Computed values

## NpCoCsSe₃ (space group Cmcm, orthorhombic), 237Np Mössbauer parameters
r2SCAN+rVV10 results
neptunium isomer shift referenced to NpAl₂: 8 mm/s

## NpHgSrBr₆ (space group P312, trigonal), 237Np Mössbauer parameters
r2SCAN+rVV10 results
neptunium isomer shift referenced to NpAl₂: 0.00 mm/s

## Na2Cu2NpTe4 (space group P-1), 237Np Mössbauer spectrum
r2SCAN+rVV10 results
neptunium isomer shift referenced to NpAl₂: 8 mm/s

## NpBa₂K₃Se₆ (space group C2/m, monoclinic), 237Np Mössbauer parameters
r2SCAN+rVV10 results
neptunium isomer shift referenced to NpAl₂: -12 mm/s

## K2Pa2NpSe6 (space group C2/m), 237Np Mössbauer spectrum
r2SCAN+rVV10 results
neptunium isomer shift referenced to NpAl₂: 23 mm/s

## RbNpS₂O₈ (space group P2₁/c, monoclinic), 237Np Mössbauer parameters
r2SCAN meta-GGA results
neptunium isomer shift referenced to NpAl₂: 38 mm/s

## Ca3Np2PuN6 (space group C2/m), 237Np Mössbauer spectrum
r2SCAN meta-GGA results
neptunium isomer shift referenced to NpAl₂: -15 mm/s

## Li3Y2NpSe6 (space group C2/m), 237Np Mössbauer spectrum
r2SCAN meta-GGA results
neptunium isomer shift referenced to NpAl₂: 23 mm/s

## NpCa₂LiN₄ (space group I4/mmm, tetragonal), 237Np Mössbauer parameters
r2SCAN meta-GGA results
neptunium isomer shift referenced to NpAl₂: -65 mm/s

## Np₃RbCs₂O₁₂ (space group R3̄m, rhombohedral), 237Np Mössbauer parameters
r2SCAN meta-GGA results
neptunium isomer shift referenced to NpAl₂: -80 mm/s
Np quadrupole coupling constant: 221.70 mm/s
neptunium electric field gradient (Vzz): 113 ×10²¹ V/m²
EFG asymmetry (Np): 0.13

## NpCuBaSe₃ (space group P2₁/m, monoclinic), 237Np Mössbauer parameters
r2SCAN+rVV10 results
neptunium isomer shift referenced to NpAl₂: 24 mm/s

## NpH₂F₄ (space group P2/m, monoclinic), 237Np Mössbauer parameters
r2SCAN+rVV10 results
neptunium isomer shift referenced to NpAl₂: -4 mm/s

## Np₂UNa₃S₆ (space group C2/m, monoclinic), 237Np Mössbauer parameters
r2SCAN meta-GGA results
neptunium isomer shift referenced to NpAl₂: 24 mm/s

## SnNpCl₆ (space group R3̄, rhombohedral), 237Np Mössbauer parameters
r2SCAN meta-GGA results
neptunium isomer shift referenced to NpAl₂: -3 mm/s

## NpBaLiN₃ (space group Cmcm, orthorhombic), 237Np Mössbauer parameters
r2SCAN meta-GGA results
neptunium isomer shift referenced to NpAl₂: -46 mm/s

## Np₂TlRb₃Se₆ (space group C2/m, monoclinic), 237Np Mössbauer parameters
r2SCAN+rVV10 results
neptunium isomer shift referenced to NpAl₂: 1 mm/s